GGA-PBE run on Al2CS (R3m) finished: K0 = 89 GPa